PBEsol run on platinum on a film of 2 ZnS atomic layers on (110)-oriented GaP finished: decimal logarithm of the density of states at the middle of the band gap = 13.34 per eV and cm², interfacial work of separation = 1.17 J m-2
PBEsol run on Ti on 3-plane ZnS on GaP(110) finished: decimal logarithm of the density of states at the middle of the band gap = 13.10 per eV and cm², interfacial work of separation = 1.18 J m-2